TaInPBr, nanosheet, in the unit cell of TaInPI; HSE03 (remark: doubtful); WF: 3.84 eV
HfSnSe₂Te₂, nanosheet, uniaxial strain εyy = +4%, y in-plane and ⊥ shortest lattice vector; DFT-PBE (remark: doubtful); WF: 5.56 eV